At the PBEsol level, a TaAs2(100) slab (space group C2/m) (16.2 Å film) shows a surface energy of 1.74 J/m2.
According to PBE, ordered SnS1.25Se0.75 (space group R3m) has an elastic constant C13 of 14.70 GPa, an elastic constant C33 of 70.84 GPa, an elastic constant C44 of 19.08 GPa and a Poisson's ratio (Hill average) of 0.235.
According to PET-OMat-S (machine-learned potential), CoCu (space group P6_3/mmc) has a bulk modulus of 170 GPa.
According to PBE, a TiO2-II(010) slab (10.9 Å film) (remark: doubtful: it includes the strain energy of another functional's geometry) has a surface energy of 0.74 J/m2. In experiments on TiO2 (rutile, P42/mnm), the mean surface energy is 2.2 J/m² (surface enthalpy).
At the PET-OMat-S (machine-learned potential) level, a W2MoSi6(110) slab (space group I4/mmm) (9.1 Å film) shows a surface energy of 2.03 J/m2.
According to PET-MAD-S 1.6+D3(BJ) (machine-learned potential), CdTiCl6 (space group C2) has a formation energy of -1.69 eV/atom.
At the PBEsol level, the (11-20) surface of SrIn2P2 (space group P63/mmc) (4.1 Å film) shows a mean distance to the nearest neighbour of 2.572 Å, a distance between the film's outermost nuclei of 2.090 Å and a shortest distance between two atoms of 2.484 Å.
According to r²SCAN, the neutral Ni vacancy (4-fold site) in Ni3S4 (space group I4_1/amd) (28-atom cell, Ni-rich) has a formation energy of 1.46 eV.
According to PBEsol, MnFe2 (space group Fmmm) has a lattice constant a of 2.760 Å, a lattice constant b of 3.911 Å, a lattice constant c of 11.89 Å, a density of 8.619 g/cm³, a mean distance to the nearest neighbour of 2.394 Å and a shortest distance between two atoms of 2.394 Å.
According to PBE, the neutral Se vacancy in a sheet of TaSn2S5Se (36-atom cell) (remark: doubtful) has a work function of 5.64 eV.
At the r²SCAN level, the (100) surface plane of anhydrite (CaSO4) (space group Cmcm) (3.5 Å film) shows an ionization potential of 7.46 eV.
At the r2SCAN+rVV10 level, a Ba3Al2Si2(100) slab (space group Immm) (6.4 Å film) shows a work function of 2.66 eV.
According to LDA, a neutral Te antisite on the Pb site in PbSnTe2 (space group R-3m) (28-atom cell, from the pure elements) (remark: doubtful) has a formation energy of 1.25 eV.
According to PBEsol, the neutral Si vacancy (site 1 of 4) in GeSi4C (space group Imm2) (30-atom cell) has a density of states within about 0.4 eV of the Fermi level of 0.072 states/eV per atom.
According to revPBE, an Ag2Se(100) slab (space group P2_12_12_1) (9.0 Å film) (remark: doubtful: it includes the strain energy of another functional's geometry) has a surface energy of -0.06 J/m2.
At the r²SCAN level, the neutral B vacancy (site 2 of 2) in FeNiB2 (space group Amm2) (24-atom cell, from the pure elements) (remark: doubtful: it includes the strain energy of another functional's geometry) shows a formation energy of 0.92 eV.